Calculated properties

hybrid DFT (HSE06) gives boron incorporated on the carbon sublattice (B_C) (site 2 of 4) in MoNb₄Ta₂C₇ (space group R3̄m) (14.3% B) an electronic density of states near the Fermi level (within about 0.4 eV) of 0.313 states/eV per atom. DFT-PBEsol gives a (101̄0) thin film of cesium bromide (about 13 Å thick) an a of 4.946 Å, a b of 8.688 Å, a mean nearest-neighbour distance of 3.502 Å and a height difference Δz between the highest and lowest atoms of 10.75 Å. DFT (r2SCAN) predicts that Mn substituting for Sn in alpha-PbO2-type SnO2 (space group Pbcn) (25% Mn) has a cell spin magnetic moment of 3 Bohr magnetons and a maximum site-projected spin moment of 2.647 Bohr magnetons. DFT (r2SCAN) gives Cu₅Si₂S₇ (space group C2) an electronic density of states near the Fermi level (within about 0.4 eV) of 0.432 states/eV per atom. DFT-PBEsol gives MgFr₂Se₂ (space group Ibam) an average volume per atom of 37.6 A^3/atom. DFT-PBEsol predicts that the ThAsS(101) surface (space group P4/nmm) (3.6 Å film) has a work function φ of 3.84 eV. r2SCAN+SOC gives the NbTi₂(001) surface (space group I4/mmm) (13.1 Å film) an electronic density of states near the Fermi level (within about 0.2 eV) of 1.723 states/eV per atom. r2SCAN+D3(BJ) gives a two-dimensional crystal of TaSSe (space group R3m) (2 layers) a mean nearest-neighbour distance of 2.510 Å, a height difference Δz between the highest and lowest atoms of 9.509 Å and an average spacing between adjacent layers of 6.298 Å.